* SbSe2 (space group C2/m), at 300 K: r2SCAN+rVV10 100 × F_cubic/F_harmonic at classical thermal displacements 18, 100 × τ_4ph⁻¹/τ_total⁻¹ for heat-carrying modes 11, wave-like tunneling share of κ_L in percent 9
* gadolinium cobalt iodide Gd7CoI12 (space group P1), for T = 600 K: r2SCAN+rVV10 100 × F_cubic/F_harmonic at classical thermal displacements 29, 100 × τ_4ph⁻¹/τ_total⁻¹ for heat-carrying modes 12, wave-like tunneling share of κ_L in percent 30
* sodium praseodymium oxide NaPrO2 (space group I41/amd), for T = 300 K: r²SCAN 100 × F_cubic/F_harmonic at classical thermal displacements 18, 100 × τ_4ph⁻¹/τ_total⁻¹ for heat-carrying modes 16, wave-like tunneling share of κ_L in percent 6
* potassium cerium yttrium selenide K3CeY2Se6 (space group C2/m), for T = 300 K: r2SCAN+rVV10 100 × F_cubic/F_harmonic at classical thermal displacements 20, 100 × τ_4ph⁻¹/τ_total⁻¹ for heat-carrying modes 10, wave-like tunneling share of κ_L in percent 7
* calcium titanium oxide CaTi2O5 (space group Pbam), for T = 600 K: r²SCAN 100 × F_cubic/F_harmonic at classical thermal displacements 21, 100 × τ_4ph⁻¹/τ_total⁻¹ for heat-carrying modes 17, wave-like tunneling share of κ_L in percent 50
* barium tritelluride (space group P-421m), for T = 300 K: r2SCAN+rVV10 100 × F_cubic/F_harmonic at classical thermal displacements 23, 100 × τ_4ph⁻¹/τ_total⁻¹ for heat-carrying modes 9, wave-like tunneling share of κ_L in percent 10
* AgAlCr4S8 (space group F-43m), at 600 K: r²SCAN 100 × F_cubic/F_harmonic at classical thermal displacements 23, 100 × τ_4ph⁻¹/τ_total⁻¹ for heat-carrying modes 11, wave-like tunneling share of κ_L in percent 6
* BaSiS3 (space group C2/c), for T = 600 K: r2SCAN+rVV10 100 × F_cubic/F_harmonic at classical thermal displacements 25, 100 × τ_4ph⁻¹/τ_total⁻¹ for heat-carrying modes 15, wave-like tunneling share of κ_L in percent 31